Computed values

r2SCAN meta-GGA run on ScHf2Sb (Cmcm, #63) finished: ΔEf = -0.4 eV/atom
r2SCAN meta-GGA run on CuPt-ordered InGaP2 (R3m) finished: mass per unit volume = 4.45 g cm⁻³, decomposition energy (negative if stable) = 42 meV/atom, cohesion energy = 3.41 eV/atom